Simulation summary

La3MgO (lanthanum magnesium oxide) (Pmmm) | r²SCAN+rVV10 | bare plasma frequency ω_pl: 3.59 eV | root mean square (RMS) electron velocity on the Fermi surface: 3.90 ×10⁵ m/s | ρλ: 15.7 ×10⁻¹⁶ Ω m² | minimum unscreened plasma frequency: 3.20 eV | maximum Drude plasma frequency: 4.05 eV | ρ × λ (best axis): 12.5 ×10⁻¹⁶ Ω m²
Pb2IF3 (Cmcm) | r²SCAN | m_h* (DOS): 3.7 m0 | effective density of states at the valence band edge at 300 K: 1.8e+20 cm⁻³ | valence-band separation E_v1 − E_v2: 0.00 eV
Cs5BiMo4O16 (cesium bismuth molybdenum oxide) (C2/c) | r²SCAN | electron density-of-states effective mass: 4.5 m0 | effective density of states in the conduction band at 300 K: 2.4e+20 cm⁻³ | splitting between the lowest and second-lowest conduction bands: 0.00 eV | m_h: 5.6 m0 | m_h* (DOS): 6.4 m0 | effective density of states at the valence band edge at 300 K: 4.1e+20 cm⁻³
Rb3PaS4 (rubidium protactinium sulfide) (Cmmm) | r²SCAN+rVV10 | valence-band separation E_v1 − E_v2: 0.33 eV
Tb2PtAl6Si4 (terbium platinum aluminum silicide) (R-3m) | r²SCAN | 400–700 nm absorption cross section per volume of a sphere in water in the small-particle limit: 13 μm²/μm³ | 700–1350 nm absorption cross section per volume of a sphere in water in the small-particle limit: 5.5 μm²/μm³
InI2 (Pnna) | r²SCAN+rVV10 | distance between the nearest indium and iodine atoms: 2.73 Å
LiPu2S3 (lithium plutonium sulfide) (Immm) | r²SCAN | magnetic moment on the plutonium atom: 4.94 μB
Mg-Pt-Au compound Mg3PtAu (Fmmm) | r²SCAN | Pt 5d orbital occupancy per atom: 9.5 | E_F-referenced center of mass of the occupied Pt 5d partial DOS: -3.54 eV | Au 5d orbital occupancy per atom: 9.8 | E_F-referenced center of mass of the occupied Au 5d partial DOS: -5.13 eV
C6H9N3OS (P2_1/c) | r²SCAN+rVV10 shifted to the HSE06 gap | photon energy hν at the 1 per micron onset of direct absorption: 4.24 eV | calculated excess of the optical onset over the energy gap: 0.00 eV | photon energy hν at the 10 per micron onset of direct absorption: 4.28 eV | 589 nm absorption coefficient due to k-conserving transitions: 0.00 per μm | ideal solar cell efficiency η (thickness L = 0.5 μm, direct absorption): 0.0 %
Sc2SiSe (R-3m) | r²SCAN | bare plasma frequency ω_pl: 2.68 eV | root mean square (RMS) electron velocity on the Fermi surface: 5.82 ×10⁵ m/s | ρλ: 40.9 ×10⁻¹⁶ Ω m² | minimum unscreened plasma frequency: 2.35 eV | maximum Drude plasma frequency: 2.82 eV | ρ × λ (best axis): 37.3 ×10⁻¹⁶ Ω m²
Ru-Mo-Ga compound Ru2MoGa (P4/mmm) | r²SCAN | reflectance trough wavelength: 440 nm | reflectance at the local minimum of the reflection spectrum: 54 %
K3PaPu2Se6 (C2/m) | r²SCAN+rVV10 | magnetic moment: 1.00 μB per atom
NaCoBr3 (sodium cobalt bromide) (Ama2) | r²SCAN+U+rVV10 | atomic volume: 30.3 Å³ per atom
C12H8Ag3N3O7 (P-1) | r²SCAN+rVV10 | formation energy: -0.25 eV per atom
CaNi4P3 (calcium nickel phosphide) (P4/mmm) | r²SCAN | electric field gradient V_zz at Ca: -0.33 ×10²¹ V/m² | calcium electric field gradient (EFG) asymmetry parameter: 0.00 | absolute value of the nuclear quadrupole coupling constant of calcium: 0.325 MHz | position of the highest-frequency peak in the calcium NQR spectrum: 0.070 MHz | electric field gradient V_zz at Ni: -2.58 ×10²¹ V/m² | nickel electric field gradient (EFG) asymmetry parameter: 0.83
AgSiF6 (P-1) | r²SCAN | saturation magnetisation μ_0M_s: 0.12 T